Calculations on BiInY2O7 (space group Ama2) with DFT (PBEsol) yield a static εr of 20.7. With r2SCAN meta-GGA, we obtain for SnPb4S4Se (space group R3m) a formation enthalpy of -0.63 eV atom⁻¹.